DFT results

gaseous GeH(OH)3⁻, doublet, anion of: trihydroxygermane by ωB97X-D3(BJ) (remark: the ion is at best metastable) -> largest O–Ge–O bond angle 108 degrees
gaseous GeMe(OMe)3, name: trimethoxy(methyl)germane by ωB97X-D3(BJ) -> largest O–Ge–O bond angle 112 degrees